Relaxed structures from a DFT study of SiF3 adsorbed on Si-terminated tetragonal WSi2(112) precovered with 14.5 Si per nm²

They can include metastable forms and reference structures, such as a clean host or a free molecule. Learned potentials proposed many of the starting structures, and made any amorphous part.

A slab (F3Si79W24), relaxed in rev-vdW-DF2 with the first 48 atoms held:
106
Lattice="12.8777 0 0 -3.2607 9.6582 0 0 0 27.5" pbc="T T F"
Si 3.079 3.092 6
Si 9.518 3.092 6
Si -0.154 6.311 6
Si 6.285 6.311 6
Si 3.051 9.531 6
Si 9.49 9.531 6
Si 5.51 2.3 6.67
Si 11.949 2.3 6.67
Si 2.276 5.519 6.67
Si 8.715 5.519 6.67
Si -0.957 8.739 6.67
Si 5.482 8.739 6.67
W 1.479 1.485 7.322
W 7.918 1.485 7.322
W 4.685 4.705 7.322
W 11.124 4.705 7.322
W 1.451 7.924 7.322
W 7.89 7.924 7.322
Si 3.887 0.671 7.973
Si 10.326 0.671 7.973
Si 0.654 3.89 7.973
Si 7.093 3.89 7.973
Si 3.86 7.109 7.973
Si 10.299 7.109 7.973
Si 3.085 3.098 8.643
Si 9.524 3.098 8.643
Si -0.148 6.317 8.643
Si 6.29 6.317 8.643
Si 3.057 9.537 8.643
Si 9.496 9.537 8.643
W 5.493 2.283 9.294
W 11.932 2.283 9.294
W 2.26 5.503 9.294
W 8.699 5.503 9.294
W -0.973 8.722 9.294
W 5.465 8.722 9.294
Si 1.462 1.468 9.946
Si 7.901 1.468 9.946
Si 4.668 4.688 9.946
Si 11.107 4.688 9.946
Si 1.435 7.907 9.946
Si 7.874 7.907 9.946
Si 3.893 0.676 10.616
Si 10.332 0.676 10.616
Si 0.66 3.896 10.616
Si 7.099 3.896 10.616
Si 3.866 7.115 10.616
Si 10.304 7.115 10.616
W 3.089 3.087 11.326
W 9.504 3.096 11.271
W -0.167 6.316 11.293
W 6.295 6.316 11.326
W 3.049 9.515 11.287
W 9.499 9.543 11.315
Si 5.509 2.263 11.887
Si 11.868 2.348 11.852
Si 2.26 5.481 11.92
Si 8.707 5.516 11.904
Si -1.002 8.705 11.933
Si 5.477 8.717 11.908
Si 1.575 1.434 12.553
Si 4.669 4.683 12.645
Si 7.933 7.982 12.576
Si 7.906 1.458 12.681
Si 11.093 4.708 12.684
Si 1.433 7.924 12.685
W 0.629 3.905 13.193
W 7.112 3.869 13.182
W 3.856 7.102 13.234
W 3.933 0.687 13.266
W 10.325 0.676 13.252
W 10.3 7.111 13.33
Si 9.538 3.113 13.854
Si 6.273 6.188 13.93
Si -0.2 6.327 13.856
Si 3.029 9.502 13.903
Si -0.269 1.574 14.032
Si 2.934 3.009 14.018
Si 5.399 2.54 14.477
Si 8.704 5.44 14.505
Si 2.061 5.772 14.477
Si 5.335 8.987 14.483
Si -1.024 8.899 14.564
Si 8.548 8.546 14.896
Si -0.467 4.106 15.579
Si 4.557 6.241 15.665
Si 9.47 1.488 15.795
Si 7.633 3.246 15.782
Si 10.798 5.981 15.824
Si 4.576 0.46 15.867
Si 0.176 0.519 16.119
Si 3.827 3.977 16.127
Si 7.024 7.098 16.124
Si 3.152 8.245 16.355
Si 1.628 4.841 16.638
Si 11.527 2.234 16.756
Si 5.538 2.451 16.941
Si 8.565 5.317 16.911
Si -0.611 7.569 16.863
Si 5.439 8.952 16.869
Si 2.348 0.169 16.992
Si 1.561 6.994 17.557
Si 11.635 2.772 19.019
F -1.367 4.354 19.234
F 0.161 2.351 19.657
F 10.496 2.092 19.903

A slab (F3Si79W24), relaxed in rev-vdW-DF2 with the first 48 atoms held:
106
Lattice="12.8777 0 0 -3.2607 9.6582 0 0 0 27.5" pbc="T T F"
Si 3.079 3.092 6
Si 9.518 3.092 6
Si -0.154 6.311 6
Si 6.285 6.311 6
Si 3.051 9.531 6
Si 9.49 9.531 6
Si 5.51 2.3 6.67
Si 11.949 2.3 6.67
Si 2.276 5.519 6.67
Si 8.715 5.519 6.67
Si -0.957 8.739 6.67
Si 5.482 8.739 6.67
W 1.479 1.485 7.322
W 7.918 1.485 7.322
W 4.685 4.705 7.322
W 11.124 4.705 7.322
W 1.451 7.924 7.322
W 7.89 7.924 7.322
Si 3.887 0.671 7.973
Si 10.326 0.671 7.973
Si 0.654 3.89 7.973
Si 7.093 3.89 7.973
Si 3.86 7.109 7.973
Si 10.299 7.109 7.973
Si 3.085 3.098 8.643
Si 9.524 3.098 8.643
Si -0.148 6.317 8.643
Si 6.29 6.317 8.643
Si 3.057 9.537 8.643
Si 9.496 9.537 8.643
W 5.493 2.283 9.294
W 11.932 2.283 9.294
W 2.26 5.503 9.294
W 8.699 5.503 9.294
W -0.973 8.722 9.294
W 5.465 8.722 9.294
Si 1.462 1.468 9.946
Si 7.901 1.468 9.946
Si 4.668 4.688 9.946
Si 11.107 4.688 9.946
Si 1.435 7.907 9.946
Si 7.874 7.907 9.946
Si 3.893 0.676 10.616
Si 10.332 0.676 10.616
Si 0.66 3.896 10.616
Si 7.099 3.896 10.616
Si 3.866 7.115 10.616
Si 10.304 7.115 10.616
W 9.486 9.535 11.24
W 3.087 3.09 11.33
W 9.515 3.085 11.261
W -0.161 6.324 11.288
W 6.283 6.315 11.333
W 3.041 9.514 11.307
Si 5.506 2.255 11.893
Si 11.922 2.285 11.907
Si 2.263 5.498 11.925
Si 8.713 5.504 11.889
Si -1.028 8.744 11.923
Si 5.468 8.712 11.919
Si 1.44 1.473 12.581
Si 4.694 4.71 12.631
Si 7.947 8.001 12.558
Si 7.925 1.458 12.675
Si 11.101 4.685 12.651
Si 1.43 7.932 12.673
W 10.354 0.703 13.232
W 0.648 3.92 13.213
W 7.136 3.864 13.19
W 3.863 0.696 13.272
W 3.846 7.114 13.315
W 10.307 7.1 13.262
Si 9.558 3.12 13.848
Si -0.223 6.278 13.824
Si 6.34 6.232 13.933
Si 3.004 9.504 13.937
Si 2.969 3.064 13.963
Si -0.516 1.848 14.432
Si 5.443 2.542 14.486
Si 8.703 5.502 14.485
Si -0.987 8.686 14.521
Si 5.372 9.068 14.488
Si 2.009 5.828 14.591
Si 8.786 8.724 14.782
Si 2.68 1.307 15.626
Si -0.54 4.083 15.625
Si 4.802 5.983 15.701
Si 9.663 1.458 15.794
Si 7.767 3.272 15.793
Si 10.815 6.032 15.823
Si 4.886 0.386 16.002
Si 3.843 3.817 16.146
Si 7.198 7.234 16.053
Si 3.498 7.909 16.07
Si 0.425 0.59 16.209
Si 1.589 4.552 16.74
Si -0.59 7.788 16.692
Si 8.638 5.385 16.913
Si 1.563 6.83 16.945
Si 5.557 8.95 16.891
Si 11.668 2.214 17.012
Si 5.686 2.461 16.951
Si -1.227 8.628 18.782
F 2.404 0.506 19.043
F -2.783 8.462 19.107
F -0.453 7.798 19.909

A slab (F3Si79W24), relaxed in rev-vdW-DF2 with the first 48 atoms held:
106
Lattice="12.8777 0 0 -3.2607 9.6582 0 0 0 27.5" pbc="T T F"
Si 3.079 3.092 6
Si 9.518 3.092 6
Si -0.154 6.311 6
Si 6.285 6.311 6
Si 3.051 9.531 6
Si 9.49 9.531 6
Si 5.51 2.3 6.67
Si 11.949 2.3 6.67
Si 2.276 5.519 6.67
Si 8.715 5.519 6.67
Si -0.957 8.739 6.67
Si 5.482 8.739 6.67
W 1.479 1.485 7.322
W 7.918 1.485 7.322
W 4.685 4.705 7.322
W 11.124 4.705 7.322
W 1.451 7.924 7.322
W 7.89 7.924 7.322
Si 3.887 0.671 7.973
Si 10.326 0.671 7.973
Si 0.654 3.89 7.973
Si 7.093 3.89 7.973
Si 3.86 7.109 7.973
Si 10.299 7.109 7.973
Si 3.085 3.098 8.643
Si 9.524 3.098 8.643
Si -0.148 6.317 8.643
Si 6.29 6.317 8.643
Si 3.057 9.537 8.643
Si 9.496 9.537 8.643
W 5.493 2.283 9.294
W 11.932 2.283 9.294
W 2.26 5.503 9.294
W 8.699 5.503 9.294
W -0.973 8.722 9.294
W 5.465 8.722 9.294
Si 1.462 1.468 9.946
Si 7.901 1.468 9.946
Si 4.668 4.688 9.946
Si 11.107 4.688 9.946
Si 1.435 7.907 9.946
Si 7.874 7.907 9.946
Si 3.893 0.676 10.616
Si 10.332 0.676 10.616
Si 0.66 3.896 10.616
Si 7.099 3.896 10.616
Si 3.866 7.115 10.616
Si 10.304 7.115 10.616
W 3.087 3.096 11.322
W 9.513 3.088 11.264
W -0.163 6.323 11.297
W 6.285 6.319 11.329
W 3.05 9.511 11.292
W 9.494 9.53 11.25
Si 5.505 2.266 11.885
Si 11.917 2.279 11.901
Si 2.256 5.503 11.918
Si 8.715 5.51 11.897
Si -1.004 8.723 11.919
Si 5.47 8.713 11.911
Si 1.464 1.466 12.625
Si 7.953 8 12.553
Si 7.926 1.461 12.673
Si 4.664 4.69 12.654
Si 11.106 4.696 12.667
Si 1.422 7.936 12.697
W 3.91 0.71 13.232
W 10.357 0.698 13.237
W 0.642 3.896 13.179
W 7.122 3.874 13.177
W 3.836 7.116 13.324
W 10.307 7.118 13.313
Si 9.541 3.125 13.849
Si 6.31 6.21 13.919
Si -0.199 6.325 13.888
Si 3.027 9.541 13.904
Si 2.949 3.022 13.996
Si -0.514 1.895 14.418
Si 5.406 2.544 14.471
Si 8.694 5.473 14.487
Si 2.067 5.659 14.51
Si -1.179 9.036 14.513
Si 5.414 9.018 14.48
Si 8.646 8.648 14.842
Si -0.438 4.139 15.642
Si 4.772 6.076 15.729
Si 4.613 0.437 15.791
Si 9.587 1.502 15.79
Si 7.668 3.235 15.771
Si 10.827 6.011 15.776
Si 3.36 8.034 15.996
Si 3.858 3.893 16.145
Si 7.111 7.176 16.092
Si 0.151 0.552 16.266
Si 1.684 4.807 16.701
Si -0.585 7.609 16.8
Si 2.383 0.202 16.917
Si 5.576 2.373 16.927
Si 8.605 5.345 16.889
Si 5.469 8.955 16.869
Si 11.56 2.309 16.998
Si 1.657 7.056 17.352
Si 2.161 7.825 19.503
F 2.134 9.421 19.591
F 3.62 7.365 19.959
F 1.135 7.286 20.598

A slab (F3Si79W24), relaxed in rev-vdW-DF2 with the first 48 atoms held:
106
Lattice="12.8777 0 0 -3.2607 9.6582 0 0 0 27.5" pbc="T T F"
Si 3.079 3.092 6
Si 9.518 3.092 6
Si -0.154 6.311 6
Si 6.285 6.311 6
Si 3.051 9.531 6
Si 9.49 9.531 6
Si 5.51 2.3 6.67
Si 11.949 2.3 6.67
Si 2.276 5.519 6.67
Si 8.715 5.519 6.67
Si -0.957 8.739 6.67
Si 5.482 8.739 6.67
W 1.479 1.485 7.322
W 7.918 1.485 7.322
W 4.685 4.705 7.322
W 11.124 4.705 7.322
W 1.451 7.924 7.322
W 7.89 7.924 7.322
Si 3.887 0.671 7.973
Si 10.326 0.671 7.973
Si 0.654 3.89 7.973
Si 7.093 3.89 7.973
Si 3.86 7.109 7.973
Si 10.299 7.109 7.973
Si 3.085 3.098 8.643
Si 9.524 3.098 8.643
Si -0.148 6.317 8.643
Si 6.29 6.317 8.643
Si 3.057 9.537 8.643
Si 9.496 9.537 8.643
W 5.493 2.283 9.294
W 11.932 2.283 9.294
W 2.26 5.503 9.294
W 8.699 5.503 9.294
W -0.973 8.722 9.294
W 5.465 8.722 9.294
Si 1.462 1.468 9.946
Si 7.901 1.468 9.946
Si 4.668 4.688 9.946
Si 11.107 4.688 9.946
Si 1.435 7.907 9.946
Si 7.874 7.907 9.946
Si 3.893 0.676 10.616
Si 10.332 0.676 10.616
Si 0.66 3.896 10.616
Si 7.099 3.896 10.616
Si 3.866 7.115 10.616
Si 10.304 7.115 10.616
W 9.486 9.535 11.24
W 3.087 3.09 11.33
W 9.515 3.085 11.261
W -0.161 6.324 11.288
W 6.283 6.315 11.333
W 3.041 9.514 11.307
Si 5.506 2.255 11.893
Si 11.922 2.285 11.907
Si 2.263 5.498 11.925
Si 8.713 5.504 11.889
Si -1.028 8.744 11.922
Si 5.468 8.712 11.919
Si 1.44 1.473 12.581
Si 4.694 4.71 12.631
Si 7.947 8.001 12.557
Si 7.925 1.458 12.675
Si 11.101 4.685 12.651
Si 1.43 7.932 12.673
W 10.354 0.703 13.232
W 0.647 3.92 13.213
W 7.136 3.864 13.19
W 3.863 0.696 13.272
W 3.846 7.114 13.314
W 10.307 7.1 13.262
Si 9.558 3.12 13.848
Si -0.224 6.277 13.823
Si 6.34 6.232 13.932
Si 3.005 9.504 13.936
Si 2.968 3.063 13.963
Si -0.516 1.848 14.432
Si 5.443 2.543 14.485
Si 8.703 5.502 14.485
Si -0.989 8.687 14.521
Si 5.373 9.067 14.489
Si 2.008 5.829 14.591
Si 8.785 8.724 14.782
Si 2.68 1.306 15.627
Si -0.541 4.084 15.625
Si 4.801 5.982 15.7
Si 9.664 1.459 15.794
Si 7.767 3.273 15.793
Si 10.814 6.033 15.823
Si 4.887 0.386 16.001
Si 3.841 3.817 16.146
Si 7.196 7.236 16.053
Si 3.5 7.909 16.07
Si 0.425 0.59 16.208
Si 1.588 4.553 16.741
Si -0.592 7.789 16.692
Si 8.636 5.387 16.912
Si 1.562 6.832 16.943
Si 5.557 8.954 16.891
Si 11.668 2.215 17.013
Si 5.685 2.462 16.95
Si -1.22 8.636 18.782
F 2.405 0.516 19.035
F -2.773 8.464 19.118
F -0.434 7.814 19.907
